Calculated properties

Ti3Au4Al2 in P-3m1 / r2SCAN / total spin magnetization with SOC: 2.00 μB per formula unit
Ca5Bi3 in P6_3/mcm, No. 193 / r²SCAN+rVV10 / total spin magnetization with SOC: 0.87 μB per formula unit
RbPu4O12 in P-1, No. 2 / r²SCAN+U / total spin magnetization with SOC: 6.65 μB per formula unit
Gd5Sn3O in I4/mcm, No. 140 / r2SCAN / total spin magnetization with SOC: 37.85 μB per formula unit
Mn4PaSnS8 in R3m, No. 160 / r2SCAN / total spin magnetization with SOC: 9.39 μB per formula unit
Ba6PdPt in P-31c, No. 163 / r2SCAN / total spin magnetization with SOC: 0.47 μB per formula unit
Zr2PtGa3 in Fmmm / r2SCAN / total spin magnetization with SOC: 0.15 μB per formula unit
Ca8In2Bi in Immm, No. 71 / r2SCAN / total spin magnetization with SOC: 0.69 μB per formula unit